When the reaction Zn-O + HBr → Zn-Br + H-O of one molecule with one Zn-O bond in non-crystalline InGaZnO4 (at one 1.97 Å bond picked for a low product, with the attacked Zn bonded to 4 O, and the leaving O to 2 Zn and 2 In at angles of 84°, 113° and 166° to the bond, in the product) is calculated with r²SCAN+rVV10 (remark: a learned potential made the glass; other bonds change too; the molecule falls apart with no barrier; the attacked bond doesn't fully break), the d(Zn–O) between the attacked and leaving atoms is 2.13 Å, the distance of the molecule's bromine atom from the attacked zinc atom is 2.72 Å, the distance between the attacking molecule's bromine and the transferring hydrogen is 2.96 Å and the interatomic distance between the departing O and the migrating H is 0.99 Å. We ran r²SCAN+rVV10 on Er-doped polar orthorhombic HfO2 (Pca2₁) with Er on 6.25% of cation sites and charge-compensating vacancies on 1.56% of O sites (uniform switching through the tetragonal structure, (111) film, ε_biax = -2%, one quasirandom Hf30Er2O63 cell) and found that its mean anion–cation relative displacement is 0.560 Å and its Z* of an anion averaged over its travel is -1.95 e. We ran HISS + transition-state theory with r²SCAN prefactors on V_O in amorphous In-Zn-O (In:Zn = 1:3 at. ratio) (simulation cell of 153 atoms, sample ID 3) (remark: a learned potential made the glass; not checked against measurements) and found that its common logarithm of the defect's diffusion coefficient in cm² s⁻¹, charge state +2, 100 °C is -26.0. When a Zn atom (bonded to 4 O; to 5 O without the defect; 2.08 Å from the defect) at an O vacancy (charge 0; the missing O was bonded to 4 Zn; nearest metals Zn at 1.7 Å, Zn at 1.8 Å, Zn at 1.9 Å, Zn at 2.1 Å and Zn at 3.2 Å) in amorphous indium-zinc oxide (1:5 In:Zn) is calculated with HSE06 on r²SCAN geometries (remark: such values missed their lab check; a learned potential made the glass; it may ionize in a larger cell), the ⁶⁷Zn quadrupole coupling constant (C_Q) is -8.8 MHz.